Calculated properties

Q: What does r²SCAN with HSE06 band edges give for an Ar_i center in ferroelectric lithium niobate (remark: the carriers may be the host's own; a lower state may be missing; a charge may not be stable; the host's gap is unsure; the carriers probably lie mostly on the host's atoms; the guest may have taken a host atom's site)?
A: The trap level E_t − E_v (4+/3+) is 1.33 eV, the trap depth E_c − E_t (4+/3+) is 3.70 eV, the trap level E_t − E_v (3+/2+) is 1.53 eV and the trap depth E_c − E_t (3+/2+) is 3.50 eV.